Calculated properties

Within PBEsol+DMFT at 600 K, paramagnetic, MnNdO3 [Pnma, #62] (double counting: following, kelvin: 600) (remark: 4f levels left out; 4f moments left out) is found to have a DMFT gap in the paramagnetic phase of 1.1 eV, a largest dynamically screened local magnetic moment along a single axis in the paramagnetic phase (DMFT) of 3.88 Bohr magnetons and a largest equal-time local moment along one axis in DMFT of 3.97 Bohr magnetons.

NiV4S8 [C2/m] (double counting: following, kelvin: 600) was studied in r2SCAN+DMFT at 600 K, paramagnetic, where its DMFT gap in the paramagnetic phase equals 0.0 eV and its largest equal-time local moment along one axis in DMFT equals 1.94 Bohr magnetons.